Calculated properties

Q: What does RPBE give for Cu-site Mn at the symmetric tilt grain boundary with (112) boundary plane and [1$\bar{1}$0] tilt axis in θ-CuAl$_{2}$ (1 solute atom per 0.83 nm²) (remark: not checked against measurements)?
A: The impurity segregation energy at the most favourable site with respect to a substitutional lattice site in bulk CuAl$_{2}$ (negative = exothermic) is -0.46 eV.